Simulation summary

Compound & Symmetry & Method & E$_{form}$ [eV atom⁻¹] & observed \\
\hline
tetragonal ZnCdPt$_2$ & P4/mmm & r2SCAN & -0.5 & - \\
monoclinic MoCrCCl$_2$ & P2/m & r2SCAN+rVV10 & -0.8 & - \\
scheelite-type NH$_4$IO$_4$ & - & r2SCAN+D4 & -0.4 & formation enthalpy -0.351 eV/atom \\
Sr2MgPd2 & Immm & r2SCAN & -0.6 & - \\